Simulation summary

| compound | system | theory | remark | AR_↑ [fΩ m²] | specific resistance for spin-down electrons [fΩ m²] |
|---|---|---|---|---|---|
| MnP-type NiSi (101) twin boundary with Co in place of Si | 1.98 solute atoms per nm² | r2SCAN + Landauer transport | this method missed its lab check on pure metals' clean boundaries; a lower structure may exist; what a magnetic solute adds depends strongly on the functional; may not be converged | 5.24 | 6.29 |
| Ru-decorated Σ13 [001](320) symmetrical tilt boundary in fcc copper | substituting for Cu, 4.34 solute atoms per nm² | r2SCAN + Landauer transport | this method missed its lab check on pure metals' clean boundaries; what a magnetic solute adds depends strongly on the functional; the functionals differ on the solute's moment; may not be converged | 0.663 | 1.79 |